Calculated properties

monoclinic Ta₄MoRuC₂N₄ (Cm) was studied in DFT-PBEsol, where its formation energy equals -0.54 eV/atom.

Within GAM, triclinic CsHIF₇ (P-1) (remark: doubtful: it includes the strain energy of another functional's geometry) is found to have a formation energy of -2.00 eV/atom.